crystal  space group  case  theory  remark  result
GeK10MgS20Sc8  P2, no. 3  -  HSE06 hybrid DFT  -  D_calc 2.71 g/cc; energy above the convex hull of competing phases 47 meV atom⁻¹
CaCd4O5  I4/m, no. 87  -  r2SCAN meta-GGA  -  D_calc 7.20 g/cc; energy above the convex hull of competing phases -1 meV atom⁻¹; cohesive energy of the solid 3.72 eV per atom
B18Bi4S17Se  P1, no. 1  -  r2SCAN+rVV10  -  E_form -0.41 eV per atom
Br6GaHo  P-1, no. 2  no spin  r2SCAN+rVV10  4f levels left out  theoretical minimum vertical gap between the valence and conduction bands 3.67 eV
Zr2MoO7  P21/c  -  r2SCAN+rVV10  -  E_form -3.11 eV per atom
C14H8N2Se  P21  -  r2SCAN+D4  -  volume 10.7 A^3/atom
OsSb4Tc  P2/m, no. 10  -  r2SCAN meta-GGA  -  volume 22.1 A^3/atom
Hf5Sc5Si6  Amm2, no. 38  -  r2SCAN meta-GGA  -  D_calc 7.17 g/cc; cohesive energy of the solid 5.78 eV per atom; electronic density of states at the Fermi level N(EF) 0.364 per eV per atom